DFT results

| Crystal | Case | Functional | Remark | Base-10 logarithm of the desorption rate constant in s⁻¹ at 200 °C | Base-10 logarithm of the desorption rate constant in s⁻¹ at 300 °C | Base-10 logarithm of the desorption rate constant in s⁻¹ at 400 °C |
|---|---|---|---|---|---|---|
| Cu(acac)2 adsorbed on Al-terminated θ-CuAl2(001) | acac: acetylacetonate | detailed balance with unit sticking on RPBE//rev-vdW-DF2 | the same calculation in rev-vdW-DF2 missed its lab check on binding energies; the surface itself rearranges | -3.3 | 0.8 | 3.6 |